First-principles data

RuAl (CsCl-type) Σ7(321)[1̄11] STGB with Mn substituted for Ru, 1.0 at/nm² of solute by RPBE (remark: not checked against measurements) -> segregation energy at the most favourable site relative to the corresponding bulk RuAl site, negative if bound -0.18 eV